SiC (space group P63mc), Ga on Si's site at the single Shockley stacking fault (3,1) on (0001), 4H polytype, Zhdanov numbers counted towards the Si face, charge -1 by r2SCAN (VASP) (remark: not checked against measurements; uncertain by about 0.005 eV from the potential step across the fault) -> segregation energy (on the site nearest the fault plane, negative if bound, from the bulk's hexagonal site, from the side of the polar fault on which the guest's energy is lower) 0.017 eV, segregation energy (on the lowest site near the fault, negative if bound, from the bulk's hexagonal site, from the side of the polar fault on which the guest's energy is lower) -0.062 eV
Ti-for-Zr substitution in a monoclinic ZrO₂(010) stack with TiN(001) electrodes on both sides and 5.5 extra O per nm², in m-ZrO₂, 3.1 Å from the outermost atomic plane of the electrode at interface 1, coordinated by 7 O, 9.2×10¹³ cm⁻² by HSE06 (remark: one site in one model) -> ΔN_Bader of the electrode due to the defect (positive for electrons gained) -0.09, net Bader charge of the Ti atom 2.41 e
loss of hydrogen from SiH₂OCH(CH₂N(CH₃)₂)(CH₃)* to form SiHOCH(CH₂N(CH₃)₂)(CH₃)* and H* on the Si-terminated (111) facet of NiSi₂ by harmonic transition-state theory on RPBE//rev-vdW-DF2 -> log₁₀ of the forward rate constant kf (s⁻¹) at 200 °C 4.7, log₁₀ of the forward rate constant kf (s⁻¹) at 300 °C 6.2, log₁₀ of the forward rate constant kf (s⁻¹) at 400 °C 7.3, log10 of the reverse rate constant in s⁻¹ at 300 °C, per site at unit coverages 8.0
amorphous In-Ga-Zn oxide (In:Ga:Zn = 1:3:2), Zn atom (with a share of the trapped electrons; neighbours O at 1.98, 2.04 and 2.19 Å; nearest metal Ga at 2.37 Å; 2.45 Å from the defect) at interstitial H (charge -1; as a hydroxyl; nearest metals Ga at 2.3 Å, Zn at 2.5 Å, Ga at 2.8 Å, Zn at 2.8 Å and Ga at 2.9 Å) by LAK on r2SCAN geometries (remark: such values missed their lab check; a learned potential made the glass; metals trap two of the electrons, and in HSE06 such forms are almost never as stable as charge +1) -> ⁶⁷Zn quadrupolar coupling constant C_Q 23.6 MHz, asymmetry ηQ of the quadrupole coupling tensor 0.73
a single Rh adatom on bare NiSi(010), in the setting Pnma, whose b is the shortest axis, including any reaction with the surface by RPBE (remark: the same calculation in r2SCAN+rVV10 missed its lab check; it reacts with the surface, and a lower structure may well be missing; the thin slab distorts; the surface is metastable, as it has a lower form) -> adatom adsorption energy vs. free atom, sign chosen so that positive means bound 6.02 eV
Si–N scission reaction between F⁻ and a water-solvated silicon nitride cluster (Si(OH)₃-NHSiH₃), 1 further explicit water, etchant at 1 mol/L, associative path by B3LYP-D4/C-PCM (remark: this method missed its lab check; with so few waters the separated reactants lie too high, so the etchant seems too reactive; ωB97M-V's Si-N barriers are far below those from measured etch rates) -> Gibbs free energy at 25 °C of the upper point relative to the lower point (points taken from the ωB97M-V barrier) 44.2 kJ/mol
fivefold-coordinated site on the α-AlF₃ (011̄2) surface, ligand transfer F* + AlCl(CH3)2 → CH3* + AlFCl(CH3), which hands CH3 to a top Al atom (originally bonded to 5 F), simulation cell with a 1.92 nm² cross-section parallel to the surface by r2SCAN+rVV10 (remark: not checked against measurements) -> E_ads of the reactant prior to reaction (more negative = stronger binding) -2.20 eV, net reaction energy including product desorption, relative to the separated reactants 0.89 eV, reaction energy from the separated reactants to the adsorbed products, before desorption -2.02 eV, desorption energy (E_des) of the gas-phase product 2.91 eV
methylated amorphous SiO₂ as a model for SiOCH, with 2.8 Si–CH₃ nm⁻² and 1.4 OH nm⁻², reaction O-H* + Ru(tmm)(CO)3 → O-Ru(CO)3(tmm·H)* (Ru(tmm)(CO)3 = tricarbonyl(trimethylenemethane)ruthenium) at a full inhibitor layer of butyltrihydroxysilane (bound by Si(nBu)(OH)3 → SiC4H11O3* + H*; 2.8 per nm²), cell footprint 1.45 nm² by ωB97M-V//r2SCAN+rVV10 (remark: not checked against measurements; one patch of a glass that a learned potential made; the slab may have a lower form) -> energy change of reaction from isolated reactants to adsorbed products 0.45 eV
Au(100) slab, initially bare, with Br surface coverage of 17.8 atoms per square nanometre, reaction 1/2 Br2(g) → Br(surface), simulation cell with a 1.34 nm² cross-section parallel to the surface by RPBE//r2SCAN+rVV10 (remark: r2SCAN+rVV10 missed its lab check; a rebuilt layer, which a real surface needn't reach) -> avg. reaction energy, zero to current coverage -0.21 eV, mean ΔE_rxn from 11.9 nm⁻² up to this coverage 0.14 eV
TiAl₃ (space group I4/mmm), Bᵢ diffusion by r2SCAN+rVV10 on rescaled r2SCAN geometries (remark: not checked against measurements) -> classical energy barrier to three-dimensional migration (no ZPE) 2.04 eV, migration energy Em for three-dimensional diffusion including r2SCAN ZPE 2.02 eV
amorphous In2O3, O atom (bonded to 3 In; to 4 In without the defect; 3.36 Å from the defect) at an O vacancy (charge 0; the missing O was bonded to 4 In; nearest metals In at 1.8 Å, In at 2.0 Å, In at 2.6 Å, In at 3.0 Å and In at 3.7 Å) by HSE06 on r2SCAN geometries (remark: such values missed their lab check; a learned potential made the glass; it may ionize in a larger cell) -> NQCC C_Q for ¹⁷O 3.62 MHz
Si_W in a-WN, site-averaged by r²SCAN (remark: not checked against measurements; a learned potential made the glass; some hops don't start from their lowest state; some hops differ from the host atom's; sites were chosen for an easy hop of the host's atom) -> Eb(solute–V_W), neighbouring pair, positive for attraction 0.18 eV, relative activation energy for vacancy hopping vs W (barrier difference less binding) -1.17 eV
glassy InGaZnO₄, O atom (bonded to 1 In and 2 Ga at 1.81 to 2.38 Å), undefected host, quenched structure no. 2 by HSE06 on r2SCAN geometries (remark: such values missed their lab check; a learned potential made the glass) -> NQCC C_Q for ¹⁷O 5.39 MHz
H-terminated Si(100)-(2×1) (one H per dimer atom), etch step (*O)2(*SiH)SiH + H(g) → (*O)(*SiH)SiH• + *OH (H• breaking the Si-O back bond, from the O side; O inserted in two of its back bonds), computational cell spanning 1.18 nm² in the surface plane by r2SCAN+rVV10 -> bond length d_O–H in the product for the bond formed in the reaction 0.97 angstrom
W at the Ir(111)/TiN(111) coincidence interface with Ti-terminated TiN, 1 solute per 1.02 nm², 16:13 surface unit cell match, twist angle 13.9°, TiN strain 0.8% and 0.8% by r²SCAN (remark: not checked against measurements; an idealized interface, with no sites tried inside the TiN) -> solute binding energy at the most stable site relative to a substitutional site in bulk Ir, negative if bound 0.24 eV
Ge–Si bond cleavage in GeH₂(SiH₃)-SiH₃ (SiGe cluster model) by HF with HCl in aqueous solution, 3 further explicit waters, etchant at 1 mol/L, its parts already together, an alternative to the lowest path found, dissociative path by LC-ωPBE-D3(BJ)/SMD//B3LYP-D4 (remark: this method missed its lab check; rough, as a constrained structure stands in for a saddle; ωB97M-V's barriers for Ge and SiGe are far above those from measured etch rates) -> maximum Gibbs energy rise from the reactants or any minimum to a later transition state at 25 °C 178.7 kJ/mol
near-interfacial V_O defect containing 2 added F atoms, a-HfO₂ on a-InGa₃Zn₂O₈, 0.1 angstroms inside the HfO₂ (amorphous) from interface 2 by r²SCAN (remark: one site in one model; not checked against measurements) -> E_bind(2 F) referenced to free atoms, positive for binding, q = 0 for both initial and final states 10.45 eV
wurtzite Ga₀.₇₅Sc₀.₂₅N doped with 16.7% In on the cation sites, 0 GPa, one Ga₂₈Sc₁₂In₈N₄₈ quasirandom supercell, lowest of the unconstrained ferroelectric switching paths found, 48 formula units by HSE06 on r2SCAN+rVV10 geometries -> calculated band-gap energy (at the transition state) 2.77 eV
all-amorphous HfO₂-on-Al₂O₃ stack, O atom (bonded to 1 Al at 1.74 Å and 2 Hf at 2.07 to 2.12 Å; 2.3 Å from the defect's centre; 0.5 Å into the amorphous Al2O3 from the interface) at an O vacancy (charge 0; 1.9 Å into the amorphous Al2O3 from the interface) in a stack by PBEsol ΔSCF on HSE06 geometries (remark: atoms' shifts narrowly missed their lab check; one small model of the interface; the band offset between the layers probably has the wrong sign) -> oxygen 1s binding energy minus its average over the interior of the amorphous HfO₂ lacking the defect 0.56 eV, O 1s initial-state shift with respect to the average binding energy in the interior of the amorphous HfO₂ without the defect 0.14 eV, final-state contribution to the O 1s core-level shift relative to the mean line inside defect-free amorphous HfO₂ 0.42 eV
splitting of adsorbed SiC into C and Si adatoms on Al/Co-terminated CoAl(110) by optB88-vdW//rev-vdW-DF2 (remark: not checked against measurements) -> reaction energy with each species adsorbed separately -0.55 eV
a-SiBCN containing 8 at.% H (Si₂₈B₂₄N₅₄C₈H₁₀ cell), reaction Si-N + NH3 → Si-NH2 + H-N of one molecule with one Si-N bond, at one 1.84 Å bond picked for a low transition state and for a low product, with the attacked Si bonded to 4 N, and the leaving N to 3 Si at angles of 108° and 129° to the bond, in the product by r2SCAN+rVV10 (remark: the glass is a bond-switching model) -> Bader charge on the attacked Si atom 3.10 e, atoms-in-molecules (AIM) net charge of the leaving nitrogen -2.03 e, Bader charge on the N atom of the molecule -1.64 e, transferred-H Bader charge 0.47 e
GaN (space group F4̄3m), N-site Si at the (111) ISF, charge state -1 by HSE06 on r2SCAN geometries (remark: not checked against measurements) -> dopant segregation energy at the site closest to the fault plane, taken from the side of the polar fault with the lower dopant energy, negative values meaning segregation is favored 0.231 eV, dopant segregation energy at the most favorable site near the fault, taken from the side of the polar fault with the lower dopant energy, negative values meaning segregation is favored 0.062 eV
Ge-doped tetragonal ZrO₂ (P42/nmc) with 6.25% of the cation sites substituted, film constrained in plane to the (111) net of the polar phase, biaxially strained by +1%, own lowest-energy orientation, alloy modeled by one Zr₃₀Ge₂O₆₄ SQS by PBEsol (remark: not checked against measurements) -> mean high-frequency relative permittivity 5.48
adsorption system of H₂S on hydroxylated TiO₂(001) (anatase), 4.7 terminal OH nm^-2, adsorbed as the whole molecule, 0.78 per square nanometre by RPBE-D3//r2SCAN+rVV10 (remark: not checked against measurements; the real surface's reconstruction is left out) -> adsorption energy (negative if bound) -0.46 eV